First-principles data

## CuTi2Se4 (Fd-3m)
r2SCAN results
colour CIELAB (L*): 69
colour CIELAB (a*): -6
colour CIELAB (b*): 14
colour CIELAB (C*): 16

## SnNi6Sb (#25)
r2SCAN results
colour CIELAB (L*): 78
colour CIELAB (a*): -1
colour CIELAB (b*): 12
colour CIELAB (C*): 12

## In4GaSn (C2/m)
r2SCAN results
colour CIELAB (L*): 93
colour CIELAB (a*): 0.00
colour CIELAB (b*): 0.00
colour CIELAB (C*): 0.00

## AgMnLaGe2 (#119)
r2SCAN results
colour CIELAB (L*): 75
colour CIELAB (a*): -1
colour CIELAB (b*): -2
colour CIELAB (C*): 2